DFT results

Task: estimate the r²SCAN result for AlCrZr in Imma.
Answer: Zr 4d electron count per atom (filled states) 3.1, mean energy of the filled zirconium 4d states measured from the Fermi level -1.65 eV, Cr 3d electron count per atom (filled states) 5.0, mean energy of the filled chromium 3d states measured from the Fermi level -2.15 eV, Al 3p electron count per atom (filled states) 2.5 and mean energy of the filled aluminum 3p states measured from the Fermi level -2.82 eV

Q: What does r2SCAN+rVV10 give for KNa2Tl3I6 in C2/m?
A: The computed lowest direct bandgap is 3.20 eV and the computed SOC-corrected band gap is 2.83 eV.

Q: What does r²SCAN give for CrB-type NiHf?
A: The spectral width of the indefinite-permittivity range is 0.00 eV and the average interband dielectric loss factor ε″ over the 800–2500 nm band is 45.

Q: What does r²SCAN give for Y5ScIn6 in Immm?
A: The Re(ε) at 633 nm is -2.5 and the imaginary part of the dielectric function at 633 nm is 25.

Task: estimate the r²SCAN result for BaPb2HgF8 in Pmmm.
Answer: energy above hull (E_hull) 12 meV atom⁻¹, crystal binding energy relative to isolated atoms 3.98 eV per atom, crystallographic density D_x 7.33 g/cm3 and SOC-corrected formation energy -2.650 eV per atom

Task: estimate the r2SCAN+rVV10 result for AgCuS6 in C2/m.
Answer: smallest sulfur–sulfur separation d_min 2.01 Å, Cu–S nearest-neighbor distance 2.28 Å and Ag–S nearest-neighbor distance 2.55 Å

Q: What does r2SCAN+rVV10 give for CaLiRb2Br5 in Cmc2_1?
A: The heat of formation is -2.06 eV per atom.

Task: estimate the r²SCAN result for Au3RuLa4 in Pm.
Answer: spectral width of the indefinite-permittivity range 0.00 eV and average interband dielectric loss factor ε″ over the 800–2500 nm band 40

Q: What does r²SCAN give for AlAu2AgSr in I-4m2?
A: The bare Drude plasma energy is 5.62 eV, the lowest principal unscreened plasma frequency is 4.77 eV, the LSPR quality factor −ε′/ε″ (λ = 633 nm) is 1.3, the solar absorptance of an opaque sample is 28 %, the visible light transmittance of a 10 nm film is 34 % and the spectral width of the indefinite-permittivity range is 0.00 eV.

Q: What does r²SCAN give for ordered LaNiAs0.5P0.5 in P-6m2?
A: The La 5d electron count per atom (filled states) is 2.1, the La 4f electron count per atom (filled states) is 0.2, the mean energy of the filled lanthanum 4f states measured from the Fermi level is -1.92 eV, the Ni 3d electron count per atom (filled states) is 8.9, the mean energy of the filled nickel 3d states measured from the Fermi level is -1.81 eV and the As 4s electron count per atom (filled states) is 1.5.

Task: estimate the r2SCAN shifted to the HSE06 gap result for K2LaPuO4 in P2/m.
Answer: computed offset of the absorption onset above the band gap 0.29 eV, photon energy at which the direct absorption coefficient reaches 10 μm⁻¹ 3.69 eV, direct optical absorption coefficient α at λ = 589 nm 0.00 per μm and ideal solar cell efficiency η (thickness L = 0.5 μm, direct absorption) 6.0 %

Q: What does r²SCAN give for AlPtNiMg in F-43m?
A: The electronic density of states N(E_F) with SO coupling is 0.47 per eV per atom and the cohesive energy E_c including the spin-orbit interaction is 4.46 eV per atom.

Q: What does r2SCAN+rVV10 give for LiGa4AlTe8 in P-42m?
A: The Ga 4s electron count per atom (filled states) is 1.2, the centre of gravity of the occupied Ga 4s states with respect to the top of the valence band is -7.15 eV, the Ga 4p electron count per atom (filled states) is 1.9, the Al 3p electron count per atom (filled states) is 1.8, the Te 5s electron count per atom (filled states) is 1.7 and the centre of gravity of the occupied Te 5s states with respect to the top of the valence band is -11.09 eV.

Q: What does r²SCAN give for Sc2La2Ge2H in I4/mmm?
A: The magnetization is 0.20 T and the spin polarization of the density of states at the Fermi level is 45 %.

Task: estimate the r²SCAN result for InIrRhZr in I-4m2.
Answer: interband imaginary permittivity ε″ at 3 eV 18 and interband imaginary permittivity ε″ at 5 eV 13

Q: What does r²SCAN give for Sr2PdCu3Ge4 in P-4m2?
A: The volume-specific absorption cross-section σ_abs/V of a small sphere in H₂O (400–700 nm) is 31 μm²/μm³ and the volume-specific absorption cross-section σ_abs/V of a small sphere in H₂O (700–1350 nm) is 4.3 μm²/μm³.